{"compound": "ordered Sn₀.₁Ge₀.₉", "space_group": "Imm2", "system": "(100) plane strained biaxially by -3%", "method": "DFT (r2SCAN)", "volume [Å³ per atom]": 22.9}
{"compound": "MgCu2-type LaAl₂", "method": "vdW-DF-cx", "volume [Å³ per atom]": 22.1}